Computed values

Within r²SCAN-D4//ωB97X-D3(BJ), the gas-phase dissociative electron attachment e⁻ + Rh(CNMe) → Rh⁻ + CNMe (CNMe: methyl isocyanide) (remark: not checked against measurements; an atom's spin-orbit lowering may be too small) is found to have a thermochemical threshold at 0 K of 1.32 eV. Within rev-vdW-DF2, the reaction MoI2* + H* → MoI* + HI* on Mo(110) (remark: this method missed its lab check; a bond is so stretched that an adsorbate may be little more than its pieces; no saddle, and the path may rise further; the top lies below the separated reactants or products) is found to have a ΔE_max of the proposed path vs. separately adsorbed reactants of 1.73 eV. Within HSE06-D3(BJ)//r²SCAN+rVV10, the etch step (*N)SiF3 + HF(g) + NH3(g) → *NH + NH3(g) + SiF4(g) (HF breaking the last Si-N back bond, with NH3 as the proton's relay; once the site has reacted with 2 HF; the site also has a dative bond to *NH2) on a-Si3N4 (NH2 areal density = 4.3 nm⁻², NH areal density = 4.3 nm⁻²) (reactant geometry at Si: r(Si–F) = 1.61, 1.61, 1.63 Å and r(Si–N) = 1.73, 2.15 Å, scissile bond 1.73 Å, A_cell = 1.16 nm²) (remark: not checked against measurements; its edge-sharing tetrahedra may be unusually reactive; one patch of a glass that a learned potential made; one site of one small amorphous model; the by-product is still bonded; the surface is metastable, as it has a lower form) is found to have a final-state energy relative to the separated reactants (products still adsorbed) of -1.33 eV and a ΔE for desorbing both volatile reaction products of 0.94 eV. Within DFT-r2SCAN, an O atom (bonded to 3 Ga; 3.76 Å from the defect) at interstitial H (charge -1; as a hydroxyl; nearest metals Ga at 2.4 Å, Ga at 2.4 Å, In at 2.5 Å, In at 2.6 Å and Ga at 3.0 Å) in amorphous indium gallium oxide with an atomic In:Ga ratio of 1:5 (remark: such values missed their lab check; a learned potential made the glass; metals trap two of the electrons, and in HSE06 such forms are almost never as stable as charge +1) is found to have a C_Q (e²qQ/h) of ¹⁷O of 2.70 MHz and an EFG asymmetry parameter η of 0.72.